DFT results

SrSbAs2 (C2/m, no. 12) | SevenNet-l3i5 (machine-learned potential) | ω_max(Γ) of the simulation cell 200.2 1/cm | energy relative to the composition-weighted average of SrSb3 and SrAs3 in their C2/m forms 13.12 meV atom⁻¹
Mg4CsPAs2 (P4/mmm, no. 123), -2% biaxial strain parallel to (100) | vdW-DF3-opt1 (remark: without LO-TO splitting) | highest-frequency Γ mode without LO–TO splitting 325 1/cm
PdBaGe3 (I4mm, no. 107) | r²SCAN | volume 21.8 A^3/atom
beta-molybdenum monoboride, +1.6% biaxial strain parallel to (001) | revTPSS | theoretical bandgap 0.00 eV; vs measured: unstrained MoB (β, Cmcm): band gap 0 eV (metallic, no gap)
CdAg2GeS4 (I-4, no. 82) | r²SCAN | theoretical density 4.762 g/cc | average nearest-neighbor distance ⟨d_NN⟩ 2.353 angstrom | length of lattice vector a 5.796 angstrom | cell parameter along the c axis 10.98 angstrom | mean distance d_avg of the 4 nearest atoms from the S site 2.474 angstrom; vs measured: CdAg2GeS4 (orthorhombic, Pmn2_1, Pmn21): density 4.8334 g/cm³ (X-ray density)
PdLa2Mg2 (I4/mmm, no. 139), +1.5% biaxial strain parallel to (001) | GGA-PBEsol | volume 26.6 A^3/atom
BaP (P-62m, no. 189) | TASK | theoretical direct band gap 1.532 eV
LiAlTe2O8 (C2/m) | MS-PBEl | E_form -1.36 eV atom⁻¹
GaRu2Ca2Si (P4mm, no. 99) | r²SCAN | electronic density of states near the Fermi level (within about 0.4 eV) 0.531 states/eV per atom | ω_max(Γ) of the simulation cell 376.7 1/cm
Ga5AlAs4Bi2 (P3m1, no. 156) | PET-OMAD-S (machine-learned potential) | bulk modulus K 54 GPa
Ni5Co (P4/mmm, no. 123), -1.6% [110] uniaxial strain | r²SCAN (remark: without LO-TO splitting) | highest-frequency Γ mode without LO–TO splitting 296 1/cm
alpha-tungsten diphosphide, [100]–[010] shear strain: +1.8% | LDA | electronic density of states near the Fermi level (within about 0.2 eV) 0.289 states/eV per atom